HSE06+D3(BJ) gives Nb₂Pt₂Se₅Te₃ (P3m1, #156) (on the lattice of Ti2Pt2Se5Te3) (remark: doubtful: the average over energy may be far from the value at the Fermi level itself, and can even change the other way) a near-Fermi-level density of states (DOS, window half-width ≈ 0.4 eV) of 0.367 states/eV per atom. DFT (PBEsol) predicts that hexagonal Mg2Ni (P6222) (+0.75% shear strain between [11-20] and [1-100]) has a near-Fermi-level density of states (DOS, window half-width ≈ 0.4 eV) of 0.499 states/eV per atom, an E_strain of 0.118 meV per atom and a shear stress component of 0.306 GPa. MS-B86bl gives GaB₅P₆ (P3m1, #156) (+1.5% biaxial strain in the (10-10) plane) a near-Fermi-level density of states (DOS, window half-width ≈ 0.4 eV) of 0.072 states/eV per atom. DFT (PBEsol) gives Nb₂MoWS₁₀ (niobium molybdenum tungsten sulfide) (P4̄m2, #115) (remark: doubtful) a near-Fermi-level density of states (DOS, window half-width ≈ 0.4 eV) of 0.382 states/eV per atom. r2SCAN meta-GGA gives Pd₈Se₇S (P1, #1) (remark: doubtful: the average over energy may be far from the value at the Fermi level itself, and can even change the other way) a near-Fermi-level density of states (DOS, window half-width ≈ 0.4 eV) of 0.357 states/eV per atom. r2SCAN+D3(BJ) gives TaMo3S8 (Imm2) a near-Fermi-level density of states (DOS, window half-width ≈ 0.4 eV) of 0.248 states/eV per atom. DFT (PBEsol) gives intermetallic VCuCd₂ (P4/mmm, #123) a near-Fermi-level density of states (DOS, window half-width ≈ 0.4 eV) of 0.718 states/eV per atom and a highest spin moment of any atom of 2.317 Bohr magnetons. vdW-DF2 predicts that NaTi2O4 (Pnma) has a near-Fermi-level density of states (DOS, window half-width ≈ 0.4 eV) of 0.543 states/eV per atom, a spin polarization around the Fermi energy of 49.71 % and a highest spin moment of any atom of 0.454 Bohr magnetons. HSE06 hybrid DFT gives NiIr2Cu21 (P2/m) a near-Fermi-level density of states (DOS, window half-width ≈ 0.4 eV) of 0.352 states/eV per atom. HSE06 hybrid DFT gives Ge₃Si₂C (P3m1, #156) (+2% biaxial strain in the (10-10) plane) a near-Fermi-level density of states (DOS, window half-width ≈ 0.4 eV) of 0.064 states/eV per atom. DFT (PBEsol) gives CuGa4MnSe8 (R3m) (+4.5% biaxial strain in the (0001) plane, other dimensions held) a near-Fermi-level density of states (DOS, window half-width ≈ 0.4 eV) of 0.268 states/eV per atom, a spin polarization around the Fermi energy of 13.77 %, a highest spin moment of any atom of 3.615 Bohr magnetons, an E_strain of 39.10 meV per atom and a mean in-plane stress σ∥ (positive = tensile) of 6.038 GPa. vdW-DF predicts that Pd3Bi2Se2 (C2/m) (+0.75% uniaxial strain along [001]) has a near-Fermi-level density of states (DOS, window half-width ≈ 0.4 eV) of 0.384 states/eV per atom, an E_strain of 0.212 meV per atom and a stress along the uniaxial loading direction (positive for tension) of 0.364 GPa. r2SCAN meta-GGA gives Ga₆C₃N₂ (R3̄m, #166) a near-Fermi-level density of states (DOS, window half-width ≈ 0.4 eV) of 0.051 states/eV per atom, a GH of 99.44 GPa, a Hill Young's modulus EH of 246.2 GPa, an elastic constant C11 of 317.6 GPa, an elastic constant C12 of 118.2 GPa and an elastic constant C13 of 63.32 GPa. LAK predicts that CoPd₂IrGe₈ (cobalt palladium iridium germanide) (C2, #5) (at 3 GPa) has a near-Fermi-level density of states (DOS, window half-width ≈ 0.4 eV) of 0.267 states/eV per atom. MS-PBEl gives CoPtIr₂Ge₂Si₆ (Pm, #6) a near-Fermi-level density of states (DOS, window half-width ≈ 0.4 eV) of 0.280 states/eV per atom. AM05 predicts that Sn₅SiGe₆ (P3m1, #156) has a near-Fermi-level density of states (DOS, window half-width ≈ 0.4 eV) of 0.090 states/eV per atom.